Simulation summary

| Formula | Symmetry | Case | Method | Remark | Result |
|---|---|---|---|---|---|
| trigonal Ta-W-Mo compound TaW₄Mo(101̄0) | P3̄m1 | slab thickness = 11.7 Å | r2SCAN+D3(BJ)-ATM+SOC | - | surface energy γ 4.04 J m-2 |
| rhombohedral Ta-Co-Ni-Al compound Ta₈Co₃NiAl₁₂ | R3̄m | - | PBEsol | - | volume 14.4 A^3/atom |
| tetragonal Cs₄KCuO₂Se | P4/mmm | substitutional I on the Se site, on 1 of 4 sublattice sites | LDA | doubtful: it includes the strain energy of another functional's geometry | substitution energy -0.09 eV |
| tetragonal GaBN₂ | P4̄m2 | - | r²SCAN | doubtful: the cell and its end members may not have kept one structure | mixing energy relative to GaN and BN in the F4̄3m structure 349.8 meV atom⁻¹ |
| orthorhombic TlOCl | Pmmn | atomically thin sheet, 3-layer stack | HSE06+D3 | - | ionization potential (IP) 8.37 eV |
| Ag7Al | P4/mmm | - | r²SCAN | doubtful | average DOS within approximately ±0.4 eV of the Fermi level 0.287 states/eV per atom |
| monoclinic Ti-Cu-Ga compound Ti₃CuGa₃ | C2/m | - | r²SCAN | - | calculated bandgap 0.00 eV |
| CsRbCdHgSb2 | P3m1 | neutral H interstitial, 24-atom cell | HSE06 | - | calculated E_LUMO − E_HOMO 0.000 eV |
| monoclinic AgInTeSe | Pc | - | HSE06 | - | ΔH_f -0.48 eV atom⁻¹ |
| monoclinic In₂Ga₃AsSb₄ | Cm | neutral antisite Sb on the Ga sublattice (site 2 of 3), 30-atom supercell, elemental reference states | LDA | doubtful: it includes the strain energy of another functional's geometry | defect formation enthalpy ΔH_f 1.41 eV |
| Pb5Se3Te2 | Immm | - | r²SCAN | - | ΔH_f -0.59 eV atom⁻¹ |
| triclinic ordered Si₀.₅Ge₀.₃₁₂₅Sn₀.₁₈₇₅ | P1 | neutral Si vacancy defect (site 6 of 8), 32-site supercell | PBEsol | - | average DOS within approximately ±0.4 eV of the Fermi level 0.187 states/eV per atom |